Simulation summary

[r²SCAN+rVV10//rev-vdW-DF2] CH3CH(CH3)NH* dissociation to CH3CH(CH3)N* + H* on the NiSi(111) surface exposing both Ni and Si (remark: the same calculation in rev-vdW-DF2 missed its lab check): activation energy from the adsorbed reactant = 0.77 eV
[r²SCAN-D4//PBE0-D3(BJ)] gas-phase reaction Ir(dmp)3 → Ir(dmp)2 + dmp, dmp: 3-dimethylaminopropyl (remark: not checked against measurements): bond dissociation energy at 298 K (as an enthalpy) = 263.9 kJ mol⁻¹
[HSE06-D3(BJ)//r²SCAN+rVV10] bulk CuCl2 (space group C2/m), etch reaction CuCl2(s) + PMe3(g) → CuCl2(PMe3)(g) (remark: only r2SCAN+rVV10 has a lab check's verdict): overall reaction energy per atom removed = 0.21 eV
[LAK on r²SCAN geometries] amorphous In-Ga-Zn-O (In:Ga:Zn = 3:1:1), O atom (bonded to 3 In and 1 Zn; 2.66 Å from the defect) at an O vacancy holding one H (charge -1; as H on metal; the missing O was bonded to 2 In and 2 Zn; nearest metals Ga at 1.6 Å, In at 1.6 Å, Zn at 2.1 Å, Ga at 3.2 Å and Zn at 3.4 Å) (remark: such values missed their lab check; a learned potential made the glass; it may ionize in a larger cell; metals trap two of the electrons, and in HSE06 such forms are almost never as stable as charge +1): NQCC C_Q for ¹⁷O = 2.99 MHz
[RPBE ΔSCF on r²SCAN+rVV10 geometries] pristine CoSi2(111) terminated by a complete Si–Co–Si triple layer, N atom (bonded to 2 C and Hf) of intact adsorbed Hf(NEtMe)4, surface coverage 0.91 nm⁻² (remark: not checked against measurements; the hole is probably overscreened in this small cell): core-level N 1s binding-energy shift (relative to N bonded to 2 C and Hf in gaseous Hf(NEtMe)4, after adding the adsorbate-free surface's work function) = 0.47 eV
[r²SCAN on r²SCAN+rVV10 geometries] adsorbate-free Al(111), reacted InMe3 (split into C2H6In (on Al) and CH3 (on Al)), surface coverage 0.91 nm⁻² (remark: other products may be lower): surface work function in the presence of the adsorbate = 4.12 eV
[r²SCAN+rVV10//rev-vdW-DF2] the reaction CoCp(CO)2* → Co(cyclo[CCHCHCHCH])(CO)2* + H* on Co/Si-terminated CoSi(100) (remark: this method puts whole depositions too far uphill; the energy of spin polarization is rev-vdW-DF2's; the slab's lower magnetic state isn't used): reaction energy with each species adsorbed separately = -0.30 eV
[r²SCAN on r²SCAN+rVV10 geometries] amorphous InGaZnO4 bearing 6.9 OH groups per square nanometer, adsorbed product of the step O-H* + O-SiMe2(NMe2)* → (O)2SiMe2* + HNMe2 (earlier: SiMe2(NMe2)2 binds at O-H and loses NMe2 as HNMe2), surface coverage 0.86 nm⁻² (remark: one small patch, and a learned potential made the glass; the surface is metastable, as it has a lower form; the product may have lower forms): vacuum level with the adsorbate relative to that of the adsorbate-free surface = 0.09 eV